Calculated properties

With HSE, we obtain for Rb2HgGeSe4 (I-42m) (-1.5% biaxial strain in the (100) plane, other dimensions held) a theoretical lowest direct band-gap energy E_dir of 2.677 eV.
Calculations on Ac2O3 (P-3m1) (at 12 GPa) with r2SCAN+rVV10 yield a theoretical lowest direct band-gap energy E_dir of 4.198 eV.
With HSE, we obtain for PbZn3STe3 (R3m) a theoretical lowest direct band-gap energy E_dir of 1.154 eV.
Calculations on AgCuGa2Se4 (I-42m) with evGW0@r2SCAN yield a theoretical lowest direct band-gap energy E_dir of 0.561 eV.
With r²SCAN, we obtain for ordered In0.5Al0.5N (R-3m) (-0.8% biaxial strain in the (11-20) plane) a theoretical lowest direct band-gap energy E_dir of 3.021 eV. In the lab, In0.5Al0.5N (alloy, wurtzite, P63mc) shows an optical gap of 2.56 eV (film, sputtered on sapphire, degenerate n-type 10^20-10^21 cm-3, Burstein-Moss shifted).
With HSE, we obtain for Mg4Se3O (P-43m) a theoretical lowest direct band-gap energy E_dir of 2.210 eV.
With GGA-PBEsol, we obtain for cubic sodium antimonide (Fm-3m) (-0.5% uniaxial strain along [001]) a theoretical lowest direct band-gap energy E_dir of 0.508 eV. In experiments on Na3Sb (hexagonal, Na3As type, P63/mmc), the band gap is 1.1 eV (n-type).
Calculations on K2LiIrCl6 (I4/m) (on the lattice of Rb2LiIrCl6) with r²SCAN yield a theoretical lowest direct band-gap energy E_dir of 1.938 eV.
Calculations on chalcostibite copper antimony disulfide (-1.6% biaxial strain in the (001) plane) with DD-r2SCANH yield a theoretical lowest direct band-gap energy E_dir of 1.686 eV. Experiment gives unstrained CuSbS2 (Pnma) a smallest direct gap of 1.6 eV (300 K, optical absorption).
With ωB97X, we obtain for Al4NP3 (P-4m2) (on the lattice of Ga4NP3) a theoretical lowest direct band-gap energy E_dir of 6.461 eV.
With vdW-DF2, we obtain for CaMg2CdO4 (Cmmm) (+3% biaxial strain in the (001) plane, other dimensions held) a theoretical lowest direct band-gap energy E_dir of 2.207 eV.
Calculations on beryllium hydride (I-42d) (-1.2% uniaxial strain along [100]) with RS-DDH yield a theoretical lowest direct band-gap energy E_dir of 8.184 eV.
With HSE, we obtain for Pb2Ge2STe3 (R3m) a theoretical lowest direct band-gap energy E_dir of 1.160 eV.
With HSE, we obtain for SnCdTe2 (P3m1) a theoretical lowest direct band-gap energy E_dir of 1.497 eV.
Calculations on BaPtTe6 (P-1) with MS0 yield a theoretical lowest direct band-gap energy E_dir of 0.492 eV.
Calculations on In4AlPAs4 (Imm2) (at 4.5 GPa) with evGW@r2SCAN yield a theoretical lowest direct band-gap energy E_dir of 1.405 eV.
Calculations on Sr3TaVO8 (R3m) (on the lattice of Sr3VAsO8) with HSE yield a theoretical lowest direct band-gap energy E_dir of 5.620 eV.
With B1WC, we obtain for MgHfN2 (R-3m) a theoretical lowest direct band-gap energy E_dir of 3.531 eV.
With HSE, we obtain for CdAsO2Cl (P21/m) (on the lattice of CdSbO2Cl) a theoretical lowest direct band-gap energy E_dir of 3.479 eV.
With HSE, we obtain for K2TaNbO6 (Imm2) (-1% biaxial strain in the (010) plane) (remark: doubtful: the cell's symmetry or starting geometry may have kept it from a lower structure) a theoretical lowest direct band-gap energy E_dir of 3.145 eV.
With r²SCAN, we obtain for ScInAl2O6 (P-3m1) (at 4 GPa) a theoretical lowest direct band-gap energy E_dir of 3.944 eV.
With B3PW91, we obtain for MgHg2S3 (Cc) (+2.4% uniaxial strain along [010]) a theoretical lowest direct band-gap energy E_dir of 1.841 eV.
With HSE, we obtain for Pb6CdSe7 (I4/mmm) a theoretical lowest direct band-gap energy E_dir of 0.955 eV.
With GW (G0W0@HSE06), we obtain for 2H-zinc(II) selenide (+2% biaxial strain in the (11-20) plane, other dimensions held) a theoretical lowest direct band-gap energy E_dir of 2.700 eV. When unstrained ZnSe (wurtzite, P63mc) is measured, the band gap is 2.8 eV.